The (20-1) surface plane of titanium tantalum carbide (Ti5TaC5) [No. 12] was studied in r2SCAN meta-GGA, where its specific surface energy equals 2.05 J/m^2.
Within r2SCAN meta-GGA, an isolated Zr solute atom in Fe3Co intermetallic [No. 123] is found to have a solution energy of Zr of 0.88 eV, an enthalpy of dissolution per Zr atom at saturation of 1.45 eV and a Zr-induced volume change per dopant atom of 9.6 Å3.
β-Mn-type Mo3Re2C (compare: mixture) was studied in PBEsol against the same mixture relaxed again, where its ΔE vs. competing-phase mixture (PBEsol) equals 75 meV atom⁻¹.
cadmium tin oxide (Cd2SnO4) [No. 55] was studied in r2SCAN meta-GGA, where its bulk modulus B_0 equals 156 GPa.